DFT results

Calculations on V4C (Pm-3m) with PBE yield a lattice constant a of 3.969 Å, a density of 5.730 g/cm³ and a mean distance to the nearest neighbour of 2.149 Å.